DFT results

1. NaInGa2Cl8 (P-3): r2SCAN+rVV10 mean electron effective mass 1.40 m_e
2. cesium sodium lead chloride (CsNaPbCl₆) (P312): r2SCAN+rVV10 mean electron effective mass 2.70 m_e
3. LiGa(SeO3)2 (I-42d): DFT-r2SCAN mean electron effective mass 3.50 m_e
4. Ga₂Br₂Cl (P1̄): r2SCAN+rVV10 mean electron effective mass 0.76 m_e
5. zircon-type HoVO₄: DFT-r2SCAN mean electron effective mass 1.20 m_e
6. Sb₂CNH₃F₁₄ (P2₁/m): r2SCAN+rVV10 mean electron effective mass 1.10 m_e
7. sodium zirconium fluoride (Na₃ZrF₇) (Cm): DFT-r2SCAN mean electron effective mass 36.00 m_e
8. strontium magnesium selenide (SrMgSe₂) (R3̄m): r2SCAN+rVV10 mean electron effective mass 0.42 m_e